Simulation summary

a free-standing (-111) film of 6 cation layers cut from monoclinic (P21/c) Hf0.5Zr0.5O2 (Hf and Zr in alternate planes, bare, doped with 1 Si for Hf per 44 Å² cell, dopants in the middle layers) was studied in r2SCAN on r2SCAN+rVV10 geometries (remark: not checked against measurements), where its dissolution energy of SiO2 (α-cristobalite) with formation of monoclinic HfO$_{2}$ equals 2.152 eV per Si and its magnitude of the dopant-induced change in the vacuum potential step across the slab equals 0.44 eV.